[rVV10] Li2OsCl6 (space group R-3), sheet, 1 layer: ΔEf = -1.20 eV atom⁻¹